quartz (SiO<sub>2</sub>) (P3<sub>2</sub>21), S<sub>O</sub>-F<sub>O</sub> complex, q = -1 by DFT-r2SCAN (remark: such values missed their lab check) → O 1s binding energy shift relative to defect-free bulk in the initial-state approximation (single atom 3.8 Å from the defect centre) -0.77 eV, O 1s binding energy shift relative to defect-free bulk in the initial-state approximation (single atom 4.0 Å from the defect centre) -0.79 eV, O 1s binding energy shift relative to defect-free bulk in the initial-state approximation (single atom 4.2 Å from the defect centre) -0.75 eV
monoclinic HfO<sub>2</sub> (P2<sub>1</sub>/c), point defect Bi<sub>Hf</sub>, q = +1 by DFT-r2SCAN (remark: such values missed their lab check) → initial-state O 1s core-level binding-energy shift relative to the perfect crystal (single atom 2.1 Å from the defect center, lower value of the 2 inequivalent sites at that distance) 0.76 eV, mean O 1s BE shift vs. defect-free bulk in the initial-state approximation (2 atoms 2.1 Å from the defect centre, higher-valued of 2 groups at this distance) 0.85 eV, average change in oxygen 1s binding energy from its perfect-crystal value for 3 atoms 2.2 Å from the defect center (initial-state approximation) 0.64 eV, O 1s binding energy shift relative to defect-free bulk in the initial-state approximation (single atom 2.3 Å from the defect centre) 0.40 eV, O 1s binding energy shift relative to defect-free bulk in the initial-state approximation (single atom 3.6 Å from the defect centre) 0.20 eV, O 1s binding energy shift relative to defect-free bulk in the initial-state approximation (single atom 4.4 Å from the defect centre) 0.27 eV